Calculated properties

- NaBeAs in P6_3/mmc: r2SCAN gap slope with pressure 6.5 meV/GPa, computed gap slope with log volume -0.27 eV, computed least direct gap slope with log volume -5.50 eV, hydrostatic bulk modulus 41.1 GPa
- Ca6Cu3N5 in P4_2mc: r2SCAN gap slope with pressure 7.6 meV/GPa, computed gap slope with log volume -0.61 eV, computed least direct gap slope with log volume -1.91 eV, hydrostatic bulk modulus 80.0 GPa